Calculated properties

r2SCAN on HSE06 geometries predicts that a Cu–Y defect pair (Cu_{i}–Y_{Hf}) in monoclinic hafnium dioxide (P21/c) (charge -1, spin 1/2, about C1 symmetry, nucleus: Cu with 3 O at 1.94 to 2.19 Å and 4 Hf at 2.57 to 2.75 Å, part of the defect and with the most spin) (remark: this charge is never the stable one) has an atomic spin population (Voronoi partitioning) of 0.269 electrons.
r2SCAN on HSE06 geometries predicts that Mg on Si's site next to O on C's site in 4H-SiC (P63mc) (4H polytype, charge -1, spin 1/2, on the hexagonal site of C and the quasi-cubic site of Si, about Cs symmetry, nucleus: Si with 3 C at 1.84 Å, with the most spin) has an atomic spin population (Voronoi partitioning) of 0.356 electrons.